Relaxed structures from a DFT study of B on Si's site at the Si core of the 90° Shockley partial in SiC (F-43m)

They can include metastable forms and reference structures, such as a clean host or a free molecule. Learned potentials proposed many of the starting structures, and made any amorphous part.

The defect in the dipole's cell (BC288Si287, charge +2, net moment 1 μB), relaxed in r2SCAN:
576
Lattice="15.0888 -15.1411 0.0158 16.9147 15.1411 -0.0209 0 0 12.3218" pbc="T T T"
C 8.442 -7.882 0.014
C 13.823 -7.882 0.007
Si 15.608 -7.254 0.007
C 15.643 -5.363 0.009
C 20.928 -5.383 0.009
Si 22.701 -4.785 0.025
Si 6.617 -4.689 0.005
Si 12.087 -4.72 0.004
Si 17.432 -4.735 0.007
C 22.753 -2.901 0.026
C 27.85 -2.915 0.005
C 12.182 -2.819 0.005
C 17.533 -2.846 0.006
Si 14.026 -2.203 0.008
C 14.264 -0.313 0.009
Si 16.083 0.324 -0.004
C 16.266 2.211 0.002
C 27.272 2.158 0.001
C 11.046 2.336 0.007
Si 18.077 2.843 -0.003
Si 12.824 2.904 0.009
C 18.15 4.734 0.002
C 23.548 4.681 0.027
C 12.857 4.761 0.011
Si 25.351 5.327 0.002
Si 9.346 5.396 -0.002
Si 14.629 5.38 0.006
Si 19.951 5.355 0.004
C 9.342 7.243 0.003
C 14.635 7.255 0.008
C 19.97 7.257 0
Si 11.106 7.857 0.024
Si 16.403 7.889 0
Si 21.761 7.889 0.004
C 11.084 9.716 0.049
C 16.369 9.777 -0.006
C 21.745 9.801 -0.009
Si 12.83 10.357 0.006
Si 18.135 10.41 -0.011
Si 10.978 0.512 0.108
Si 23.543 2.754 0.064
Si 24.524 -2.322 0.171
C 25.058 -0.499 0.605
C 26.594 -0.492 1.312
Si 8.737 0.542 1.284
C 13.061 -12.934 1.538
Si 14.82 -12.294 1.541
C 14.743 -10.406 1.543
C 20.038 -10.365 1.528
Si 11.131 -9.805 1.549
Si 16.508 -9.77 1.543
C 11.129 -7.884 1.547
C 16.493 -7.885 1.545
C 21.78 -7.883 1.54
Si 12.928 -7.254 1.549
Si 18.263 -7.251 1.544
C 18.292 -5.371 1.546
C 7.552 -5.296 1.544
Si 20.067 -4.753 1.549
Si 9.366 -4.668 1.511
C 20.147 -2.87 1.543
C 3.847 -2.806 1.545
C 9.41 -2.728 1.459
Si 11.317 -2.172 1.534
Si 16.691 -2.207 1.545
C 22.167 -0.383 1.491
C 16.917 -0.319 1.532
Si 18.753 0.31 1.502
Si 30.184 0.314 1.498
Si 3.517 0.352 1.537
C 3.276 2.23 1.52
C 13.634 2.224 1.548
C 18.952 2.198 1.531
C 8.446 2.334 1.498
Si 26.27 2.726 1.549
Si 20.792 2.803 1.534
Si 4.989 2.915 1.514
Si 15.424 2.855 1.546
C 15.491 4.738 1.546
C 20.844 4.709 1.542
C 26.244 4.666 1.536
C 10.219 4.795 1.548
Si 6.7 5.407 1.512
Si 17.275 5.37 1.542
C 17.292 7.261 1.54
C 22.668 7.252 1.546
Si 13.751 7.877 1.55
Si 19.074 7.892 1.538
C 13.718 9.752 1.548
C 19.049 9.791 1.531
Si 15.467 10.397 1.534
Si 20.83 10.431 1.531
C 15.38 12.283 1.518
Si 17.119 12.93 1.514
C 16.913 14.823 1.496
Si 23.549 -7.288 1.555
Si 7.544 -7.236 1.556
C 23.544 -5.444 1.562
C 12.962 -5.349 1.551
Si 25.294 -4.834 1.627
Si 14.77 -4.731 1.55
C 14.869 -2.835 1.554
Si 21.923 -2.272 1.556
Si 26.968 -2.328 1.553
Si 5.634 -2.143 1.552
C 11.689 -0.296 1.593
C 5.41 -0.247 1.559
Si 13.485 0.344 1.561
Si 10.205 2.957 1.555
Si 22.653 5.325 1.565
Si 11.991 5.387 1.554
C 11.99 7.245 1.56
C 25.265 -2.993 1.716
C 24.383 2.107 1.655
Si 23.918 0.232 1.869
C 9.084 -0.281 2.932
Si 8.59 -2.121 3.035
C 29.29 -0.335 3
Si 21.335 0.267 3.02
Si 27.406 0.266 2.957
Si 7.573 2.972 3.043
Si 14.471 12.918 3.05
C 15.723 -12.926 3.078
Si 17.467 -12.283 3.081
C 12.053 -10.42 3.086
C 17.4 -10.402 3.082
Si 13.835 -9.781 3.084
Si 19.15 -9.755 3.079
C 8.441 -7.884 3.093
C 13.823 -7.885 3.087
C 19.135 -7.888 3.084
Si 15.608 -7.256 3.086
Si 20.897 -7.27 3.083
Si 10.234 -7.233 3.085
C 15.643 -5.365 3.089
C 20.905 -5.416 3.088
C 10.253 -5.299 3.076
Si 22.671 -4.843 3.095
Si 12.076 -4.706 3.092
Si 17.431 -4.737 3.087
Si 6.652 -4.648 3.09
C 22.676 -3.019 3.091
C 27.853 -2.901 3.099
C 12.151 -2.8 3.104
C 17.528 -2.849 3.086
C 6.652 -2.672 3.084
Si 2.876 -2.201 3.074
Si 14.012 -2.196 3.097
Si 19.322 -2.226 3.082
C 2.647 -0.306 3.053
C 14.254 -0.308 3.117
C 19.535 -0.337 3.061
Si 0.835 0.325 3.05
Si 16.086 0.326 3.089
Si 10.85 0.359 3.126
C 11.012 2.24 3.078
C 16.272 2.211 3.083
C 21.653 2.155 3.097
C 27.248 2.164 3.06
C 5.828 2.356 3.063
Si 18.082 2.84 3.076
Si 29.036 2.82 3.055
Si 12.79 2.863 3.091
C 12.845 4.737 3.09
C 18.155 4.734 3.08
C 23.545 4.68 3.127
C 7.581 4.813 3.052
Si 25.351 5.324 3.084
Si 9.345 5.41 3.084
Si 14.62 5.367 3.087
Si 19.955 5.355 3.082
C 14.63 7.246 3.087
C 9.341 7.257 3.087
C 19.977 7.263 3.078
Si 11.11 7.853 3.106
Si 16.399 7.884 3.081
Si 21.771 7.899 3.082
C 11.094 9.702 3.131
C 16.364 9.772 3.074
C 21.765 9.827 3.071
Si 12.83 10.361 3.094
Si 18.129 10.405 3.069
C 18.036 12.297 3.055
Si 6.024 0.511 3.196
Si 23.532 2.755 3.185
Si 24.357 -2.346 3.268
C 23.842 -0.513 3.732
Si 8.102 0.527 4.285
C 22.3 -0.503 4.406
C 26.738 -0.379 4.543
C 13.044 -12.938 4.616
Si 14.811 -12.299 4.618
C 14.738 -10.409 4.624
C 20.032 -10.362 4.629
Si 11.149 -9.78 4.628
Si 16.505 -9.773 4.623
C 11.137 -7.867 4.626
C 16.491 -7.888 4.626
C 21.779 -7.875 4.626
Si 18.26 -7.256 4.626
Si 23.549 -7.276 4.642
Si 7.542 -7.24 4.634
Si 12.933 -7.247 4.627
C 18.288 -5.378 4.628
C 23.546 -5.426 4.647
C 7.548 -5.305 4.629
C 12.965 -5.346 4.629
Si 20.062 -4.769 4.628
Si 9.358 -4.667 4.63
Si 14.771 -4.73 4.629
C 20.134 -2.895 4.625
C 3.811 -2.836 4.612
C 14.871 -2.838 4.632
C 9.392 -2.731 4.635
Si 21.906 -2.33 4.614
Si 26.963 -2.271 4.63
Si 5.574 -2.156 4.612
Si 16.689 -2.207 4.627
C 5.163 -0.288 4.641
C 16.911 -0.32 4.628
Si 3.418 0.336 4.617
Si 18.729 0.314 4.607
Si 30.158 0.31 4.56
C 3.257 2.228 4.61
C 13.625 2.221 4.632
C 18.938 2.203 4.62
C 8.439 2.331 4.562
Si 15.417 2.848 4.625
Si 20.771 2.817 4.622
Si 26.341 2.806 4.634
Si 4.974 2.917 4.61
Si 10.193 2.914 4.614
C 15.488 4.734 4.625
C 20.836 4.717 4.627
C 26.28 4.711 4.619
C 10.216 4.772 4.617
Si 22.645 5.336 4.647
Si 6.696 5.414 4.601
Si 11.985 5.378 4.633
Si 17.273 5.364 4.621
C 11.988 7.239 4.642
C 17.288 7.254 4.62
C 22.663 7.256 4.627
Si 13.75 7.871 4.629
Si 19.069 7.882 4.618
C 13.719 9.743 4.627
C 19.039 9.778 4.609
Si 15.465 10.397 4.613
Si 20.815 10.414 4.608
C 15.375 12.287 4.596
Si 17.114 12.93 4.591
C 16.9 14.824 4.565
Si 25.303 -4.822 4.685
C 25.28 -2.972 4.74
Si 11.28 -2.157 4.665
C 11.541 -0.268 4.723
Si 13.411 0.344 4.666
C 24.559 2.141 4.74
Si 24.99 0.259 4.952
C 7.81 -0.271 5.988
Si 21.508 0.258 6.049
Si 8.312 -2.13 6.11
C 19.622 -0.34 6.105
C 29.37 -0.339 6.119
Si 0.806 0.322 6.147
Si 27.571 0.264 6.077
Si 6.037 0.363 6.126
C 21.685 2.156 6.138
C 5.876 2.252 6.128
Si 29.046 2.83 6.149
Si 7.584 2.952 6.104
C 7.578 4.797 6.132
Si 18.127 10.403 6.148
C 18.032 12.295 6.137
Si 14.475 12.908 6.138
C 15.715 -12.927 6.162
Si 17.458 -12.281 6.159
C 12.056 -10.414 6.168
C 17.399 -10.398 6.166
Si 13.837 -9.778 6.167
Si 19.15 -9.744 6.164
C 8.442 -7.882 6.175
C 13.824 -7.882 6.167
C 19.141 -7.874 6.169
Si 15.608 -7.254 6.167
Si 20.909 -7.256 6.17
Si 10.236 -7.237 6.169
C 15.643 -5.363 6.169
C 20.929 -5.385 6.173
C 10.262 -5.311 6.164
Si 22.702 -4.785 6.187
Si 6.599 -4.706 6.165
Si 12.083 -4.713 6.171
Si 17.432 -4.736 6.168
C 22.754 -2.901 6.187
C 27.85 -2.915 6.166
C 6.524 -2.807 6.154
C 12.174 -2.816 6.18
C 17.532 -2.846 6.166
Si 2.872 -2.208 6.156
Si 14.018 -2.2 6.176
Si 19.334 -2.223 6.156
C 2.615 -0.315 6.162
C 14.251 -0.313 6.186
Si 16.071 0.324 6.165
C 16.264 2.209 6.166
C 27.272 2.158 6.163
C 11.057 2.339 6.168
Si 18.073 2.841 6.159
Si 23.543 2.753 6.225
Si 12.815 2.899 6.17
C 18.148 4.731 6.164
C 23.548 4.68 6.187
C 12.861 4.762 6.173
Si 25.351 5.327 6.163
Si 9.344 5.399 6.153
Si 14.627 5.378 6.167
Si 19.947 5.35 6.165
C 9.341 7.247 6.162
C 19.965 7.25 6.161
C 14.635 7.254 6.169
Si 11.106 7.858 6.183
Si 16.4 7.886 6.16
Si 21.754 7.88 6.164
C 11.084 9.718 6.21
C 16.364 9.773 6.154
C 21.731 9.785 6.151
Si 12.83 10.358 6.166
Si 24.525 -2.323 6.332
Si 10.865 0.501 6.331
C 25.059 -0.499 6.766
Si 8.747 0.54 7.389
C 26.595 -0.493 7.474
C 8.448 2.35 7.625
C 13.059 -12.935 7.703
Si 14.817 -12.294 7.704
C 14.742 -10.406 7.706
C 20.04 -10.381 7.697
Si 11.131 -9.805 7.71
Si 16.506 -9.769 7.705
C 11.129 -7.885 7.707
C 16.493 -7.885 7.707
C 21.781 -7.894 7.71
Si 12.929 -7.255 7.709
Si 18.262 -7.251 7.708
Si 23.548 -7.292 7.716
Si 7.544 -7.238 7.716
C 12.963 -5.352 7.712
C 18.292 -5.371 7.708
C 23.544 -5.447 7.724
C 7.548 -5.299 7.703
Si 20.068 -4.755 7.711
Si 14.77 -4.732 7.711
Si 9.355 -4.644 7.686
C 20.147 -2.871 7.704
C 3.82 -2.826 7.703
C 14.871 -2.838 7.715
C 9.378 -2.674 7.654
Si 21.923 -2.273 7.716
Si 26.968 -2.328 7.714
Si 5.599 -2.188 7.705
Si 11.31 -2.154 7.71
Si 16.692 -2.207 7.705
C 22.167 -0.383 7.65
C 5.313 -0.293 7.701
C 16.921 -0.32 7.692
Si 3.44 0.347 7.686
Si 13.457 0.333 7.745
Si 18.753 0.309 7.662
Si 30.178 0.312 7.666
C 3.272 2.227 7.684
C 13.628 2.218 7.714
C 18.952 2.197 7.692
Si 26.27 2.725 7.71
Si 15.416 2.85 7.708
Si 20.792 2.802 7.695
Si 4.994 2.9 7.652
Si 10.196 2.969 7.684
C 15.488 4.734 7.708
C 20.843 4.707 7.703
C 26.244 4.666 7.697
C 10.219 4.806 7.705
Si 22.653 5.324 7.726
Si 6.705 5.392 7.682
Si 11.99 5.39 7.709
Si 17.272 5.366 7.704
C 11.989 7.247 7.721
C 22.666 7.249 7.707
C 17.288 7.256 7.702
Si 13.75 7.877 7.71
Si 19.069 7.884 7.699
C 13.716 9.751 7.71
C 19.039 9.781 7.692
Si 15.465 10.396 7.695
Si 20.816 10.414 7.689
C 15.377 12.281 7.681
Si 17.114 12.928 7.677
C 16.902 14.821 7.671
Si 25.293 -4.836 7.788
C 11.674 -0.294 7.799
C 24.383 2.106 7.816
C 25.265 -2.994 7.877
Si 23.919 0.231 8.029
Si 27.404 0.265 9.121
C 15.727 -12.926 9.243
Si 17.469 -12.28 9.242
C 12.052 -10.421 9.247
C 17.401 -10.403 9.244
Si 13.834 -9.782 9.245
Si 19.152 -9.761 9.241
C 13.823 -7.887 9.247
C 19.135 -7.893 9.246
Si 15.607 -7.257 9.247
Si 20.898 -7.275 9.247
Si 10.234 -7.234 9.243
C 15.644 -5.366 9.249
C 10.254 -5.299 9.233
Si 6.645 -4.662 9.246
Si 17.431 -4.737 9.248
C 17.53 -2.849 9.246
C 6.627 -2.702 9.238
Si 2.876 -2.208 9.239
Si 19.323 -2.225 9.242
Si 8.518 -2.073 9.232
C 2.653 -0.309 9.236
C 19.538 -0.337 9.22
C 29.286 -0.336 9.167
Si 0.829 0.325 9.225
Si 21.337 0.267 9.181
Si 5.884 0.489 9.22
C 16.273 2.21 9.244
C 27.247 2.163 9.222
C 5.869 2.294 9.213
C 10.991 2.258 9.232
Si 18.082 2.839 9.237
Si 29.035 2.819 9.217
Si 7.624 2.906 9.192
Si 12.783 2.866 9.244
C 18.154 4.733 9.241
C 7.587 4.764 9.226
Si 25.351 5.324 9.245
Si 9.342 5.4 9.242
Si 14.617 5.367 9.246
Si 19.954 5.354 9.243
C 9.337 7.248 9.25
C 14.628 7.245 9.248
C 19.974 7.26 9.239
Si 16.397 7.883 9.242
Si 21.768 7.895 9.243
C 16.363 9.771 9.236
C 21.759 9.82 9.23
Si 18.127 10.404 9.23
C 18.036 12.297 9.219
Si 14.469 12.916 9.213
C 8.441 -7.885 9.254
C 20.905 -5.42 9.25
Si 22.67 -4.845 9.256
Si 12.079 -4.709 9.251
C 22.675 -3.021 9.252
C 27.852 -2.903 9.262
C 12.158 -2.807 9.264
Si 14.018 -2.199 9.257
C 14.275 -0.312 9.277
C 8.757 -0.159 9.256
Si 16.095 0.323 9.25
Si 10.781 0.402 9.284
C 21.654 2.155 9.258
Si 23.532 2.755 9.346
C 12.839 4.738 9.25
C 23.545 4.68 9.288
Si 11.108 7.849 9.266
C 11.092 9.699 9.293
Si 12.829 10.359 9.255
Si 24.357 -2.347 9.429
C 23.842 -0.514 9.893
C 22.301 -0.503 10.567
C 26.736 -0.381 10.705
Si 30.159 0.31 10.725
B 8.416 0.605 10.656
C 8.441 2.194 10.74
C 16.905 14.824 10.735
C 13.046 -12.938 10.778
Si 14.813 -12.298 10.781
C 14.738 -10.409 10.786
C 20.044 -10.376 10.782
Si 11.149 -9.782 10.788
Si 16.504 -9.772 10.785
C 11.139 -7.871 10.783
C 16.49 -7.888 10.787
C 21.782 -7.887 10.787
Si 12.934 -7.25 10.786
Si 18.259 -7.255 10.785
Si 23.549 -7.281 10.804
Si 7.543 -7.239 10.795
C 12.969 -5.352 10.786
C 18.287 -5.378 10.788
C 23.546 -5.43 10.809
C 7.55 -5.302 10.788
Si 20.061 -4.767 10.788
Si 25.302 -4.824 10.847
Si 9.363 -4.67 10.781
Si 14.774 -4.733 10.789
C 20.133 -2.895 10.785
C 3.832 -2.82 10.776
C 14.878 -2.841 10.791
C 9.401 -2.736 10.774
Si 21.906 -2.33 10.774
Si 26.962 -2.272 10.791
Si 5.61 -2.177 10.768
Si 11.284 -2.172 10.81
Si 16.695 -2.207 10.787
C 5.339 -0.279 10.769
C 11.528 -0.271 10.847
C 16.923 -0.32 10.787
Si 13.437 0.347 10.804
Si 18.735 0.314 10.767
Si 3.465 0.353 10.772
C 3.283 2.231 10.766
C 13.619 2.224 10.788
C 18.941 2.203 10.781
Si 20.773 2.817 10.783
Si 26.34 2.806 10.795
Si 5.002 2.907 10.78
Si 10.18 2.906 10.769
Si 15.42 2.851 10.782
C 15.488 4.735 10.786
C 20.837 4.719 10.788
C 26.28 4.711 10.78
C 10.204 4.759 10.782
Si 22.646 5.337 10.809
Si 6.707 5.399 10.762
Si 11.98 5.372 10.792
Si 17.274 5.366 10.782
C 11.984 7.233 10.803
C 17.29 7.257 10.781
C 22.664 7.257 10.788
Si 13.748 7.868 10.79
Si 19.072 7.886 10.779
C 13.718 9.741 10.789
C 19.045 9.785 10.771
Si 15.466 10.396 10.775
Si 20.824 10.419 10.769
C 15.378 12.287 10.759
Si 17.118 12.93 10.756
C 25.28 -2.974 10.901
C 24.558 2.141 10.901
Si 24.989 0.259 11.113
C 8.026 -0.204 12.049
Si 8.368 -2.122 12.245
Si 21.509 0.258 12.211
Si 27.57 0.264 12.238
C 15.726 -12.926 12.319
Si 17.469 -12.281 12.324
C 12.056 -10.414 12.329
C 17.403 -10.399 12.323
Si 13.837 -9.778 12.328
Si 19.152 -9.744 12.32
C 19.141 -7.874 12.323
Si 20.909 -7.254 12.326
Si 10.239 -7.244 12.325
C 10.268 -5.325 12.313
C 6.564 -2.773 12.315
Si 2.896 -2.201 12.322
Si 19.334 -2.222 12.318
C 2.683 -0.307 12.316
C 19.624 -0.34 12.267
C 29.368 -0.339 12.279
Si 0.835 0.326 12.303
Si 6.15 0.409 12.3
C 21.686 2.156 12.299
C 5.894 2.267 12.301
Si 29.047 2.83 12.31
Si 7.608 2.934 12.271
C 7.589 4.782 12.294
C 18.049 12.304 12.299
Si 14.475 12.908 12.3
